According to optB88-vdW//r²SCAN+rVV10, tetrakis(tert-butoxo)hafnium adsorbed on a full inhibitor layer of acetic acid (bound by AcOH + OH* → C2H3O2* + H2O; 3.4 per nm²) on a-SiO<sub>2</sub> (4.1 OH/nm²) (1.45 nm² cell) (remark: not checked against measurements; one patch of a glass that a learned potential made; the slab has a lower form) has an energy of molecular adsorption, with negative values meaning bound of -1.58 eV.

At the ωB97X-D3(BJ) level, gaseous WF5I shows a dipole moment of 1.58 D.

According to HISS, F_i in amorphous InGaZnO<sub>4</sub> with a low mass density of 5.53 g/cm³ (at a site where it rests at charge -1 as a fluoride ion, with F bonded to Zn at 1.96 Å, Zn at 2.09 Å, Zn at 2.18 Å, Fermi level at the conduction band minimum, against ½F2) (remark: a learned potential made the glass; not checked against measurements; one site in one model; includes a lasting rearrangement of the glass) has a defect formation energy, q = -1 of -4.36 eV.

At the HSE06-D3//r²SCAN+rVV10 level, atomic Cl adsorbed on fluorinated rutile TiO2(110), with 5.2 terminal F and 5.2 bridging F per nm² (coverage 0.87 per nm²) (remark: not checked against measurements; the program warned about an electronic state; a self-trapped state could be lower; the gap nearly closes, so it's sensitive to the cell and method; depends on the slab's thickness; the surface is metastable, as it has a lower form; a bond of the surface opens) shows an energy of adsorption, negative when adsorption is favorable of 0.51 eV and a binding energy relative to ½ Cl<sub>2</sub> (negative = more stable than ½ Cl<sub>2</sub>) of 1.83 eV.

According to PBEsol ΔSCF on r²SCAN+rVV10 geometries, a surface Mo atom (bonded to H and 10 Mo, and to C of the adsorbate; level with the adsorbate-free surface's top heavy atom; one of 2 alike) beside the adsorbed product of the step C5H5* → C5H4* + H* (earlier: Cp is adsorbed alone) on pristine Mo(110) (coverage 0.89 per nm²) (remark: its lab check passed, but had no case like this; the product may have lower forms) has a Mo 3d5/2 binding energy (referenced to the Fermi level, calibrated to one measured line) of 227.60 eV and a Mo 3d5/2 CLS relative to the substrate component of -0.30 eV.

At the harmonic transition-state theory on RPBE//rev-vdW-DF2 level, the elementary step *SiCl<sub>3</sub> → *SiCl<sub>2</sub> + *Cl on the Ni/Si-terminated (010) facet of NiSi in the cell setting with b < a < c shows a log10(k<sub>1</sub>/s⁻¹), forward step, T = 200 °C of 8.8, a log10(k<sub>1</sub>/s⁻¹), forward step, T = 300 °C of 9.4, a log10(k<sub>1</sub>/s⁻¹), forward step, T = 400 °C of 9.8 and a log10 of the site-normalized backward rate constant in s⁻¹ at unit coverages, 300 °C of 3.5.

At the scalar-relativistic LDA level, an isolated pair of neutral C and Re atoms (lowest electronic state found, relative to the separate atoms) (remark: not checked against measurements; lacks spin-orbit coupling, which matters here) shows a pair potential V(r) at r = 0.8 Å of 120.8 eV, a pair potential V(r) at r = 0.9 Å of 67.72 eV, a pair potential V(r) at r = 1 Å of 36.29 eV, a pair potential V(r) at r = 1.1 Å of 17.43 eV, a pair potential V(r) at r = 1.2 Å of 6.121 eV and a pair potential V(r) at r = 1.3 Å of -0.638 eV.

At the HSE level, SrPb3 (Pm-3m) (r2SCAN structure) (remark: the lattice has imaginary phonons at 295 K in one or more functionals) shows a G/A (ballistic) across (001) of 0.293 ×10¹⁵ S/m², a G/A (ballistic) across (110) of 0.305 ×10¹⁵ S/m² and a G/A (ballistic) across (111) of 0.302 ×10¹⁵ S/m².

At the HSE06 + transition-state theory with a kT/h prefactor level, oxygen vacancy near the a-HfO<sub>2</sub>/a-InGaZnO<sub>4</sub> interface (5.7 Å into the amorphous HfO2 from interface 1, total charge +2, reaction: H in the O vacancy + H on a nearby anion → the vacancy + H2) (remark: one path at one site in one model; the reactants have a lower arrangement; not checked against measurements) shows a log10(k<sub>f</sub>/s⁻¹) with zero-point energy correction at 125 °C of 8.3 and a log10(k<sub>f</sub>/s⁻¹) with zero-point energy correction at 400 °C of 10.4.

According to RPBE, boron at the coincidence-lattice interface of iridium (111) with the (0001) face of β-phase Si<sub>3</sub>N<sub>4</sub> (one solute atom per 1.60 nm², matched at 25:3 surface cells, rotated by 30°, Si3N4 strained by 3.2% and 3.2%) (remark: the same calculation in r2SCAN missed its lab check; an idealized interface, with no sites tried inside the Si3N4; the fracture surfaces are metastable; includes a transfer of charge that parted faces wouldn't have) has a Rice-Wang ΔW<sub>sep</sub> per solute, solute retained on the cleaved Si<sub>3</sub>N<sub>4</sub> surface (< 0 embrittling) of 1.43 eV.

According to HSE06 ΔSCF on r²SCAN+rVV10 geometries, a C atom (in C6H17N2OZr; bonded to 2 H, N and C; one of 2 alike) of the adsorbed product of the step O-Zr(NEtMe)3* + H2O → O-Zr(NEtMe)2(OH)* + HNEtMe (earlier: Zr(NEtMe)4 binds at O-H and loses NEtMe as HNEtMe) on hydroxylated (-111) face of monoclinic-phase ZrO<sub>2</sub> bearing 4.5 bridging OH groups per square nanometer (coverage 0.75 per nm²) (remark: its lab check passed, but had no case like this; the product may have lower forms) has a C 1s core-electron binding energy (CEBE) from the adsorbate-free substrate's vacuum level on a scale anchored to one measured line of 290.53 eV.

At the r²SCAN level, a vacancy on the In sublattice adjacent to a substitutional W impurity at the In site in bixbyite In<sub>2</sub>O<sub>3</sub> (charge 0, on the In site with 6 O at 2.18 Å and the In site with 6 O at 2.13 to 2.23 Å) (remark: such values missed their lab check) shows an O 1s binding energy shift relative to defect-free bulk in the initial-state approximation (single atom 1.4 Å from the defect centre) of 1.05 eV, an O 1s binding energy shift relative to defect-free bulk in the initial-state approximation (single atom 1.5 Å from the defect centre) of 0.59 eV, an O 1s binding energy shift relative to defect-free bulk in the initial-state approximation (single atom 2.7 Å from the defect centre) of 0.48 eV, an initial-state O 1s BE shift vs. pristine bulk (one atom at 2.8 Å from the defect center, lower-valued of 2 distinct environments there) of -0.80 eV, an O 1s BE shift vs. defect-free bulk in the initial-state approximation (single atom 2.8 Å from the defect centre, higher-valued of 2 environments at this distance) of 0.93 eV and an O 1s binding energy shift relative to defect-free bulk in the initial-state approximation (single atom 3.0 Å from the defect centre) of 0.69 eV.

At the RPBE//rev-vdW-DF2 level, the reaction IrCl(CO)<sub>3</sub>* → IrCl(CO)<sub>2</sub>* + CO* on Si-terminated IrSi(011) (axes b < a < c) (remark: this method puts whole depositions too far uphill) shows an energy change of the surface reaction, each species adsorbed on its own of -0.65 eV.

According to r²SCAN + T-matrix and Boltzmann transport, Si on Hf's site in monoclinic HfO2 (P21/c) (neutral, Si relaxed off the site, 1e20 defects/cm³) (remark: this method missed its lab check; the host's anharmonic force constants fit less well than usual) has a mean phonon-defect scattering rate at 1.5 THz (force-constant perturbation only) of 14 ns⁻¹, a mean phonon-defect scattering rate at 2 THz (force-constant perturbation only) of 84 ns⁻¹, a mean phonon-defect scattering rate at 3 THz (force-constant perturbation only) of 91 ns⁻¹, a mean phonon-defect scattering rate at 4 THz (force-constant perturbation only) of 97 ns⁻¹, a mean phonon-defect scattering rate at 6 THz (force-constant perturbation only) of 110 ns⁻¹ and a mean phonon-defect scattering rate at 8 THz (force-constant perturbation only) of 150 ns⁻¹.

According to r²SCAN+rVV10, one Cr adatom on free-standing monolayer 1H-MoS<sub>2</sub> with a 21.8° pentagon-heptagon tilt boundary containing Mo-Mo bonds (remark: this method missed its lab check) has a binding energy at the most stable site, relative to the free atom (positive = bound) of 3.37 eV, an energy at the top of the pass-through barrier, relative to the atom far from the sheet of -2.44 eV, an adsorption energy at the most stable site relative to bulk Cr, negative if more stable than the bulk of 0.38 eV, an energy at the through-sheet saddle point with respect to bulk chromium of 1.31 eV, an energy relative to an adatom on the pristine sheet at its deepest site of -2.00 eV and a transition-state energy for passing through the sheet, relative to an adatom on the pristine sheet of -1.07 eV.

At the r²SCAN-D4/SMD//B3LYP-D4 level, Ge-Si bond oxidation in an aqueous medium with HO<sub>2</sub>⁻ as the oxidant (SiGe represented by a GeH(GeH<sub>3</sub>)(SiH<sub>3</sub>)-SiH<sub>3</sub> cluster) (3 further explicit waters, etchant at 1 mol/L, multistep oxidation) (remark: this method missed its lab check) shows a free energy of the pre-reaction complex with respect to the isolated reactants at 25 °C of 20.1 kJ mol⁻¹, a G(TS1) − G(separated reactants) for Si–O formation at 25 °C of 34.1 kJ mol⁻¹, a Gibbs free energy change from the isolated reactants to the first intermediate, in which the bond remains intact, at 25 °C of 7.9 kJ mol⁻¹, a ΔG(separated reactants → intermediate 2) at 25 °C (bond cleavage with no replacement) of 10.2 kJ mol⁻¹, a Gibbs energy of the third transition state relative to the separated reactants (Ge-O forms and O-O breaks, 25 °C) of 18.2 kJ/mol and a Gibbs free energy of the product complex relative to the separated reactants at 25 °C of -402.5 kJ mol⁻¹.

According to transition-state theory on rev-vdW-DF2//r²SCAN+rVV10, the reaction Si2H6(g) → Si2H5* + H* (dissociative adsorption) at the two atoms of one dimer (bare Si and bare Si) on clean Si(001)-2×1, with one Sb atom in the nearest like top site that isn't bonded to the site (2.36 nm² cell) (remark: r2SCAN+rVV10 missed its lab check on barriers) has a log rate (base 10, s⁻¹ per free site) with the gas at 1 Torr as the initial state, at 400 °C of 3.1, a log rate (base 10, s⁻¹ per free site) with the gas at 1 Torr as the initial state, at 600 °C of 2.7, a log rate (base 10, s⁻¹ per free site) with the gas at 1 Torr as the initial state, at 800 °C of 2.5, a log rate (base 10, s⁻¹ per free site) with the gas at 1 Torr as the initial state, at 1000 °C of 2.3, a log10 k<sub>ads</sub>→TS (k in s⁻¹) at 400 °C of 9.9 and a log10 k<sub>ads</sub>→TS (k in s⁻¹) at 600 °C of 10.2.

According to HSE06 on r²SCAN geometries, MgO (Fm-3m, No. 225) (in shear on (001) along [110], other stresses relaxed) (remark: on a coarse k-mesh that may miss the band edges) has a band gap at the r2SCAN maximum stress of 5.04 eV.

At the optB88-vdW//rev-vdW-DF2 level, CH3CNCH3 adsorbed on Al/Ni-terminated NiAl(110) (remark: the same calculation in rev-vdW-DF2 missed its lab check) shows a formation energy (gas-phase references: CH<sub>4</sub>, NH<sub>3</sub>, H<sub>2</sub>) of 2.62 eV.

At the DD-r²SCAN level, a substitutional Sb impurity at the N site in wurtzite AlN (in its lowest form at each charge) (remark: not checked against measurements) shows a ΔV<sub>rel</sub> (q = +1, E<sub>F</sub> = E<sub>V</sub>) of 22.3 Å3, a relaxation volume ΔV<sub>rel</sub> of the +1 charge state, Fermi energy at the conduction band edge of 29.3 Å3, a sensitivity of the defect formation energy to biaxial tensile strain in the (001) plane, charge state +1, electron chemical potential at the VBM of -471 meV/% and a first derivative of the defect formation energy with respect to tensile strain, [100] uniaxial stress, q = +1, Fermi level pinned at the top of the valence band of -168 meV/%.

At the r²SCAN-D4//ωB97X-D3(BJ) level, gaseous MoCl2(OEt) (name: dichloro(ethoxo)molybdenum) (remark: not checked against measurements) shows an IE_v of 8.23 eV, an IE_ad of 7.68 eV, a vertical electron affinity (VEA) of 0.77 eV, an adiabatic EA of 1.57 eV and an anion vertical detachment energy of 2.51 eV.

At the r²SCAN level, a Zn atom (bonded to 4 O; 2.24 Å from the defect) at interstitial H (charge +1; as a hydroxyl; nearest metals Zn at 2.2 Å, Zn at 2.4 Å, Ga at 2.4 Å, Zn at 2.5 Å and Zn at 2.5 Å) in amorphous InGaZnO_x (In/Ga/Zn molar ratio 1/3/2) (remark: not checked against measurements; a learned potential made the glass; without the cell's charged background, about 0.2 eV higher per unit of positive charge; with the core hole its sign may differ) shows a ΔE<sub>B</sub>(Zn 1s, initial state) with respect to the pristine-film Zn average of 0.64 eV and a change in the atom's initial-state Zn 1s binding energy on introducing the defect of 0.21 eV.

According to r²SCAN+rVV10, single Re atom on freestanding pristine monolayer 1T-ZrS<sub>2</sub> (remark: this method missed its lab check; may not be converged) has an adsorption energy at the most stable site relative to bulk Re, negative if more stable than the bulk of 3.60 eV and an energy at the through-sheet saddle point with respect to bulk rhenium of 5.38 eV.

According to PBEsol + dilute-defect thermodynamics with r²SCAN vibrations, Hf on Si's site paired with interstitial Si in HfSi2 (Cmcm) (lowest such form found) (remark: not checked against measurements) has a log10 c<sub>eq</sub> (per lattice site) at 400 °C, stoichiometric composition of -41.9, a base-10 logarithm of the equilibrium number of defects per lattice site at 400 °C in off-stoichiometric material with 0.2 at.% excess hafnium of -33.0 and a base-10 logarithm of the equilibrium number of defects per lattice site at 400 °C in off-stoichiometric material with 0.2 at.% excess silicon of -46.3.